Simulation summary

When Ba3ThSe7 (Imm2, orthorhombic) is calculated with r²SCAN+rVV10, the magnetic moment is 0.00 μB per atom.